formula & space group & functional & result \\
\hline
Co$_2$AgZn$_9$ & P4/mmm & r2SCAN with spin–orbit coupling & magnetic anisotropy constant 0.26 MJ/m³; magnetic anisotropy energy 0.13 meV per magnetic atom \\
FePd$_3$Pt$_{12}$ & P4/mmm & r2SCAN with spin–orbit coupling & magnetic anisotropy constant -0.86 MJ/m³; magnetic anisotropy energy -1.3 meV per magnetic atom \\
Fe$_2$Ni$_3$ & C2/m & r2SCAN with spin–orbit coupling & magnetic anisotropy constant 0.67 MJ/m³; magnetic anisotropy energy 0.046 meV per magnetic atom; magnetic anisotropy field 1.0 T; magnetic hardness parameter 0.55; bound on the energy product 562 kJ/m³ \\
K$_2$Mn(SeO$_4$)$_2$·2H$_2$O & P$\bar{1}$ & r2SCAN with spin–orbit coupling & magnetic anisotropy constant 0.0019 MJ/m³; magnetic anisotropy energy 0.0029 meV per magnetic atom \\
ScCo$_5$Zn$_7$ & Imm2 & r2SCAN with spin–orbit coupling & magnetic anisotropy constant 0.53 MJ/m³; magnetic anisotropy energy 0.11 meV per magnetic atom; magnetic anisotropy field 2.6 T; magnetic hardness parameter 1.62; bound on the energy product 50 kJ/m³ \\
MnRh$_4$Zn$_3$ & Pmmm & r2SCAN with spin–orbit coupling & magnetic anisotropy constant 0.21 MJ/m³; magnetic anisotropy energy 0.14 meV per magnetic atom; magnetic anisotropy field 1.2 T; magnetic hardness parameter 1.20; bound on the energy product 36 kJ/m³ \\
Zr$_2$CrNi$_9$ & P4/mmm & r2SCAN with spin–orbit coupling & magnetic anisotropy constant -0.52 MJ/m³; magnetic anisotropy energy -0.47 meV per magnetic atom \\
VNi4Pd3 & I4/mmm & r2SCAN with spin–orbit coupling & magnetic anisotropy constant 0.19 MJ/m³; magnetic anisotropy energy 0.12 meV per magnetic atom \\